Computed values

Compound; Symmetry; Method; Remark; Hole effective mass (harmonic mean over directions) [m₀]
K3TeO4Cl; P-43m; GGA-PBEsol; doubtful; 7.367